First-principles data

We ran r2SCAN+rVV10 on the reaction ZnEt* → Zn* + Et* (further dissociation; following ZnEt2 → ZnEt* + Et*; the grafted Zn is bonded to three Co of the surface) on bare Co(0001) (0.84 nm² cell) and found that its TS bond length of the Zn–C bond that is cleaved is 2.49 angstrom and its lower bound on the size of the imaginary frequency along the reaction coordinate at the TS is 97 cm^-1.